HSE gives V_O near the orthorhombic Hf$_{0.5}$Zr$_{0.5}$O$_{2}$(100)/amorphous Al$_{2}$O$_{3}$ interface (0.8 Å into the orthorhombic Hf0.5Zr0.5O2 from interface 1, total charge +1, reaction: H in the O vacancy → the vacancy + H on a nearby anion) (remark: one path at one site in one model; the products have a lower arrangement; not checked against measurements) an energy of reaction (final minus initial state) of 3.16 eV. r2SCAN+rVV10 gives a Ge DB backed by three Ge atoms near the Ge(001)/HfO$_{2}$ interface (0.7 Å into the Ge from interface 2, the lower (001) face of Ge against HfO2, total charge 0, reaction: Ge-H + HF → Ge-F + H2) (remark: one path at one site in one model; an end point may not be fully relaxed; the path dips below its start; not checked against measurements) an energy of reaction (final minus initial state) of 0.25 eV.